At the r2SCAN level, HfTi₅Rh₆ in Immm shows a N_5d(EF) of Hf in states/(eV·Hf atom) of 0.68, a N_3d(EF) of Ti in states/(eV·Ti atom) of 1.03 and a N_4d(EF) of Rh in states/(eV·Rh atom) of 0.36.
At the r2SCAN level, Hf₅Co₂Te₂ in Cmcm shows a distance between the nearest hafnium and cobalt atoms of 2.51 Å and a distance between the nearest hafnium and tellurium atoms of 2.93 Å.
According to r2SCAN, Y₂Sc₃Si₄ in Pnma has a DOS at EF of 0.79 per eV per atom.
According to r2SCAN, LaNiPdGe2 in I-4m2 has a cell volume per atom of 18.5 Å³/atom.
At the r2SCAN level, YMnSn₂ in Pbam shows a N_4d(EF) of Y in states/(eV·Y atom) of 0.62, a N_3d(EF) of Mn in states/(eV·Mn atom) of 0.51, a N_5s(EF) of Sn in states/(eV·Sn atom) of 0.029 and a N_5p(EF) of Sn in states/(eV·Sn atom) of 0.29.
At the r2SCAN level, KMgP in P4/nmm shows a modulus of elasticity in shear of 22.1 GPa, a modulus of elasticity in tension of 54.3 GPa, a negative ratio of transverse to axial strain of 0.23, a theoretical density of 2.09 g/cm3, a K of 32.8 GPa and a universal anisotropy index A^U of 0.86.
According to HSE06, C₆H₄KN₃O₃S in P2₁2₁2₁ has a theoretical bandgap energy of 4.42 eV.
According to r2SCAN, Li₃ZrV₂Se₆ in C2/m has a net magnetic moment μ of 0.00 μ_B/atom.
According to r2SCAN, barium samarium niobate in Fm3̄m has a stiffness coefficient c11 of 295 GPa, a stiffness coefficient c12 of 70.0 GPa and a stiffness coefficient c44 of 55.7 GPa.
At the r2SCAN+U level, Hf₂MoO₆ in P1̄ shows an effective DOS Nv (T = 300 K) of 8.9e+19 cm⁻³, an energy separation to the next valence band of the same spin of 0.41 eV and an absolute VBM↑–VBM↓ separation of 1.42 eV.
At the r2SCAN level, ScZr₂Ir in Immm shows a cell volume per atom of 20.4 Å³/atom.
According to r2SCAN, SrCo4Al8 in I4/mmm has a K0 of 115 GPa.